First-principles data

| crystal | space group | system | method | remark | result |
|---|---|---|---|---|---|
| Co1 Cu1(112̄0) surface | #187 | 4.9 Å film | PBE | doubtful | spin polarization P close to the Fermi level -68.35 % |
| IrCoAl2 | P4/mmm | Ga substituting for Al, 25% Ga | PBEsol | - | spin polarization P close to the Fermi level 9.73 %; total spin moment per cell 0.416 Bohr magnetons; largest atomic spin magnetic moment 0.260 Bohr magnetons |
| Ni3Ga | Pm-3m | (111) surface, 8.1 Å film | PBEsol | - | spin polarization P close to the Fermi level -38.44 % |
| Ag1 Co1 Ga1 O3(100) surface | #31 | 6.0 Å film | PBE | - | spin polarization P close to the Fermi level -82.89 %; largest atomic spin magnetic moment 2.351 Bohr magnetons |